Computed values

When Pb substituting for In (next to 9 Ta) in Ta6In5 [P63/mmc] (1 in 20) is calculated with GGA-PBE, the density of states N(E) averaged over approximately EF ± 0.4 eV is 0.494 states/eV per atom.
When neutral interstitial C (C_i) in tungsten ruthenium nitride WRuN2 [P3m1] (supercell of 32 atoms) is calculated with GGA-PBEsol, the density of states N(E) averaged over approximately EF ± 0.4 eV is 0.476 states/eV per atom.